First-principles data

formula, space group, functional, result
ordered Mg0.75Zn0.25O, Cm, DFT-r2SCAN, mean Bader basin volume (Mg) 5.0 Å³; mean Bader basin volume (Zn) 10.8 Å³; mean Bader basin volume (O) 17.1 Å³
La4 Sr1 Te5, I4/mmm, r²SCAN+rVV10, mean Bader basin volume (Sr) 19.7 Å³; mean Bader basin volume (La) 25.0 Å³; mean Bader basin volume (Te) 44.4 Å³
B1 O1 Ti3, Cmcm, DFT-r2SCAN, mean Bader basin volume (Ti) 10.7 Å³; mean Bader basin volume (B) 15.5 Å³; mean Bader basin volume (O) 9.8 Å³
Ca4 In3, R-3m, DFT-r2SCAN, mean Bader basin volume (Ca) 17.6 Å³; mean Bader basin volume (In) 51.0 Å³